Simulation summary

| Compound | Case | Functional | Remark | EB(F 1s) − EB(F 1s, F bonded to H in HF gas) [eV] |
|---|---|---|---|---|
| gaseous tetrafluorooxotungsten (WOF4) | F atom (bonded to W; one of 4 alike), free molecule | all-electron r2SCAN ΔSCF on r2SCAN+rVV10 geometries | its lab check passed, but lacked some of these elements | -1.14 |